Computed values

[DFT-r2SCAN] amorphous Hf69Nb31 oxide (remark: a learned potential made the glass): εs = 21.0
[DFT-r2SCAN] Zr₂₂.₇La₁₂.₈O₆₄.₅ glass (remark: a learned potential made the glass): εs = 23.7
[DFT-r2SCAN] SiCN:H glass (47 at.% Si, 28 at.% C, 13 at.% N and 12 at.% H, 2.690 g/cm3) (remark: a learned potential made the glass): εs = 10.5
[DFT-r2SCAN] gallium-silicon-tellurium-selenium glass (20 at.% Ga, 34 at.% Si, 30 at.% Te and 16 at.% Se) (remark: a learned potential made the glass): εs = 12.5
[DFT-r2SCAN] Si₂₀.₆Mg₁₉O₆₀.₃ glass (remark: a learned potential made the glass): εs = 6.75
[DFT-r2SCAN] In₃₁.₂Ga₈.₈O₆₀ glass (remark: a learned potential made the glass): εs = 15.9
[DFT-r2SCAN] B₂₁.₆P₈.₄Al₆.₆O₆₃.₄ glass (remark: a learned potential made the glass): εs = 4.20
[DFT-r2SCAN] germanium-tellurium-selenium glass (33 at.% Ge, 33 at.% Te and 34 at.% Se) (remark: a learned potential made the glass): εs = 15.0
[DFT-r2SCAN] Hf₁₉.₁Si₅.₁Zr₅.₁Al₄.₈O₆₅.₉ glass (remark: a learned potential made the glass): εs = 16.0
[DFT-r2SCAN] Hf₁₀.₃Sr₁₀.₃Ta₈.₃Nb₅.₅O₆₅.₅ glass (remark: a learned potential made the glass): εs = 15.8
[DFT-r2SCAN] Al₁₂Ti₄.₆Te₁₈.₇O₆₄.₇ glass (remark: a learned potential made the glass): εs = 14.6
[DFT-r2SCAN] SiB₂.₁₂₅ glass (2.172 g/cm3) (remark: a learned potential made the glass): εs = 19.0
[DFT-r2SCAN] tin-antimony-selenium glass (8 at.% Sn, 27 at.% Sb and 65 at.% Se) (remark: a learned potential made the glass): εs = 22.8
[DFT-r2SCAN] AsSe glass (remark: a learned potential made the glass): εs = 12.0
[DFT-r2SCAN] germanium-tellurium-selenium glass (35 at.% Ge, 27 at.% Te and 38 at.% Se) (remark: a learned potential made the glass): εs = 14.9
[DFT-r2SCAN] amorphous In92Hf8 oxide (remark: a learned potential made the glass): εs = 17.1